Task: estimate the HSE06 on r²SCAN geometries result for an O atom (neighbours Ga at 1.86 Å (which has 4 O), Zn at 1.99 Å (4 O), In at 2.14 Å (6 O); 2.71 Å from the defect) at an O vacancy (charge 0; the missing O was bonded to 3 In and 1 Zn; nearest metals In at 1.5 Å, In at 2.0 Å, In at 2.4 Å, Zn at 2.5 Å and Zn at 3.1 Å) in amorphous-phase InGaZnO4 (remark: such values missed their lab check; a learned potential made the glass).
Answer: ¹⁷O C_Q 3.80 MHz and electric field gradient asymmetry parameter 0.59